1. diamond cubic Si [Fd-3m], As_Si–Pt_Si center, charge 0, spin 1/2, about Cs symmetry, nucleus: Si with 1 Pt at 2.33 Å and 3 Si at 2.33 to 2.40 Å, 2.33 Å from the atom with the most spin, mean of 2 alike: DFT-HSE06 atomic spin population (Voronoi partitioning) 0.156 electrons, PAW-sphere s spin population of the atom 0.011 electrons, site-projected net spin of p character (PAW sphere) 0.052 electrons, d-projected spin magnetization within the atom's PAW sphere 0.002 electrons
2. 4H-SiC, N_C–H_i center, 4H polytype, charge +1, spin 1/2, on the quasi-cubic site of C, about Cs symmetry, nucleus: Si with 4 C at 1.87 to 1.89 Å, 2.46 Å from the atom with the most spin: PBEsol on HSE06 geometries (remark: this charge is never the stable one) atomic spin population (Voronoi partitioning) 0.007 electrons